Simulation summary

Crystal & Case & Method & Remark & Energy relative to AcBbA BcCaB stacking [meV per unit cell] & Interlayer spacing between the facing atomic planes [Å] \\
\hline
bilayer of α-In2Se3-type In2Te3 (fourfold side down) on α-In2Se3-type In2Te3 (fourfold side up) midway between AcBbA BcCaB and AcBbA CaAbC stacking & site letters run upward through the stack, cations lowercase and anions uppercase & rev-vdW-DF2 & not checked against measurements; a layer's own planes slip at some shifts, so it may keep its form only by symmetry; sensitive to the choice of valence shells & 25.82 & 3.394 \\